First-principles data

reaction Si2H6* → 2 SiH3* on Si-terminated C54-TiSi2(111) precovered with 15.4 F per nm², 1.36 nm² cell by harmonic transition-state theory on r2SCAN+rVV10//rev-vdW-DF2 (remark: the same calculation in rev-vdW-DF2 missed its lab check on clean surfaces' barriers; the layer has a lower arrangement that the search missed; the surface itself rearranges; counts from the reactant's rearranged layer; the top may be too high, as its layer is in a higher form than the reactant's; may include a further rebuilding of the surface; only an estimate, as no saddle converged) => base-10 logarithm of the reaction probability per incident gas molecule at 300 °C, if not blocked by the layer -26.7
amorphous In-Zn oxide (In:Zn = 5:1), In atom (neighbours O at 2.06, 2.06 and 2.17 Å; H at 1.85 and 1.94 Å; nearest metal In at 3.25 Å; 1.75 Å from the defect) at an O vacancy holding two H (charge 0; as two H on metals; the missing O was bonded to 3 In; nearest metals In at 1.8 Å, In at 2.3 Å, In at 2.4 Å, In at 3.1 Å and In at 3.3 Å) by r2SCAN ΔSCF (remark: not checked against measurements; a learned potential made the glass) => core-electron binding energy shift ΔCEBE of In 3d from the In mean in the defect-free film 0.10 eV
vitreous GeS₂, one Cl2 molecule, at one cell's bottleneck, centred 1.77 Å from the nearest atom of the undisturbed glass, closest contact Cl to S 3.04 Å by rev-vdW-DF2 on r2SCAN+rVV10 geometries (remark: not checked against measurements; a learned potential made the glass; for the intact gas, which may also react with the glass; the gas reacts beyond the saddle; the barrier is only a lower bound for its path) => activation energy of permeability (peak of the lowest-barrier path across the glass, gas-phase reference) 0.37 eV, diffusion activation energy ED (maximum along the most favourable pathway through the glass, measured from the most stable site) 0.88 eV
MgZnO₂ in space group Pmc2₁ doped to 1.3×10²¹ cm⁻³ with Mo on the Mg sublattice (6.25% of sites), ordered alloy, periodic array of neutral dopants, at the undoped r2SCAN lattice, site symmetry 1, no spin-orbit coupling by r²SCAN (remark: not checked against measurements; another form is close in energy, and other methods may prefer it) => first moment of the minority-spin Mo d-derived conduction-band level, measured from the VBM 4.91 eV, bottom of the minority-spin Mo d level in the conduction band above the valence band edge 4.42 eV, top of the minority-spin Mo d level in the conduction band above the valence band edge 6.13 eV, occupied fraction of the Mo d-derived minority-spin level inside the conduction band 0.0 %, Mo-projected weight of the minority-spin Mo d level within the conduction band 63 %
lattice diffusion of H in Ir by RPBE+D4 (remark: the same calculation in r2SCAN missed its lab check) => energy of substitutional H relative to the lowest-energy H configuration there 1.57 eV, relative stability of the H interstitial (energy above the lowest-energy H state there) 0.00 eV
cubic BN (F-43m) with Se/(Se+N) = 6.25% (5.3×10²¹ cm⁻³), periodic array of neutral dopants, at the undoped r2SCAN lattice, no spin-orbit coupling by r²SCAN (remark: not checked against measurements) => computed EC − EV of the undoped host 4.990 eV
amorphous InGaZnO4 with 6.9 OH per nm², band of the bend of OH bonded to Ga and W (mixed with the W-F stretch of F bonded to W; the lower in wavenumber of 2 such; one mode per cell) at the reacting site after the step O-H* + WF6 → O-WF5* + HF, 1.2 nm² cell by r2SCAN+rVV10 (remark: not checked against measurements; one small patch, and a learned potential made the glass; the product may have lower forms) => infrared intensity per cell for polarization perpendicular to the surface 41 km/mol
Si(100)-(2×1), with one Cl on each dimer atom, surface Cl atom (bonded to Al of the adsorbate; 2.7 Å above the adsorbate-free surface's top heavy atom) beside reacted AlHMe2 (split into CH4AlCl (with Cl from the slab, on Cl) and CH3 (on Si)), coverage 0.85 per nm² by r2SCAN ΔSCF on r2SCAN+rVV10 geometries (remark: its lab check passed, but had no case like this; other products may be lower) => Cl 2p3/2 BE (vs. E_vac of the adsorbate-free surface, one-point calibration to experiment) 203.85 eV
TaN (P-6m2), free-standing 2.94 nm thick (11-20) film, 20 atomic layers, 300 K, current along [1-100] by r²SCAN (remark: not checked against measurements; magnetic here, unlike the bulk, perhaps spuriously) => conductance per unit width in the ballistic limit 3.02 G₀/nm, G_ballistic/A 0.0797 ×10¹⁵ S/m², ballistic conductance per unit area relative to bulk 2.23, σ/σ_bulk (same constant τ) 1.28, percentage of ballistic conductance carried by majority-spin electrons 53 %
reaction Ru(cymene)(tmm)* → Ru(cymene)* + tmm* on Ru(0001) precovered with 7.5 O per nm², 1.59 nm² cell, cymene: p-cymene, tmm: trimethylenemethane by RPBE//rev-vdW-DF2 (remark: any barrier to entering the layer is left out; only an estimate, as no saddle converged) => energy of the activated complex relative to the reactant in the gas phase 0.59 eV
Os2Al3 (I4/mmm), free-standing 0.67 nm thick (101) film, 11 atomic layers, both faces Al-terminated and cut 0.59 Å above the next Al layer, 300 K, current along [010] by RPBE on rescaled r2SCAN geometries (remark: not checked against measurements) => width-normalized ballistic conductance at ΔEF = -0.2 eV 4.76 G₀/nm, width-normalized ballistic conductance at ΔEF = -0.1 eV 6.04 G₀/nm, width-normalized ballistic conductance at ΔEF = +0.1 eV 4.17 G₀/nm, width-normalized ballistic conductance at ΔEF = +0.2 eV 3.91 G₀/nm
HfF₄(1̄11) facet, reaction Hf* + 4 F* + 2 Zn(C2H5)2(g) → Hf vacancy + HfF2(C2H5)2(g) + 2 ZnF(C2H5)(g) at a top Hf atom (originally bonded to 6 F), 1.78 nm² cell by ωB97M-V//r2SCAN+rVV10 (remark: r2SCAN+rVV10 missed its lab check on which materials etch) => overall reaction energy, normalised to the number of atoms removed 5.17 eV